Calculated properties

| formula | symmetry | system | method | remark | result |
|---|---|---|---|---|---|
| AlHgAg2Sc4 | R-3m | - | LDA | doubtful: it includes the strain energy of another functional's geometry | formation energy -0.45 eV/atom |
| Pd2Ni9Fe | P4/mmm | - | EAM (force field) | - | volume 11.7 Å³/atom |
| Sn4Ag3 | R-3m | - | PBEsol | - | volume 22.2 Å³/atom |
| CrNbB2 | Amm2 | - | OFR2 | - | density of states within about 0.2 eV of the Fermi level 0.533 states/eV per atom; mean Fermi velocity 3.749 10⁵ m/s |
| FeCo2B | Pnma | - | r2SCAN | - | net magnetic moment 1.35 μB/atom |
| Mg4La2NdCu4 | Immm | - | PBEsol | - | volume 21.7 Å³/atom |
| 4H-GeC | P63mc | - | LMBJ | - | mean electron effective mass 0.40 m_e |
| W5Al2 | R-3m | - | HISS | - | volume 15.5 Å³/atom |
| BiPb2I | R-3m | - | TASK | - | hole mass (harmonic mean over directions) 0.090 m_e |
| B2 RhAl | Pm-3m | +2% biaxial strain in the (110) plane, other dimensions held | r2SCAN | - | mean distance to the nearest neighbour 2.596 Å; shortest distance from Al to its first shell of neighbours 2.596 Å; longest distance from Al to its first shell of neighbours 2.630 Å |
| ZnPd2Pt5 | I4/mmm | -1.2% equibiaxial strain in (100) | PET-OMAD-S (machine-learned potential) | - | energy relative to the unstrained cell 2.697 meV/atom; mean in-plane stress, positive in tension -2.565 GPa |
| Zn2Pt2Sm | P4/mmm | +0.8% equibiaxial strain in (110) | PBEsol | doubtful | density of states within about 0.2 eV of the Fermi level 2.399 states/eV per atom |
| C6H9GaF3NO | P21/c | - | optPBE-vdW | - | hole mass (harmonic mean over directions) 4.226 m_e |
| BaCF | C2/m | - | r2SCAN | - | formation energy -2.19 eV/atom |
| Al2PtFe | P4/mmm | - | HSE06 | - | elastic Debye temperature 460.9 K |
| CdBeSeTe | P-4m2 | - | PBEsol | - | elastic constant C33 83.39 GPa; elastic constant C44 30.45 GPa; Poisson's ratio (Hill average) 0.312; longitudinal speed of sound in a polycrystal 4.008 km/s; transverse speed of sound in a polycrystal 2.097 km/s; elastic Debye temperature 239.5 K |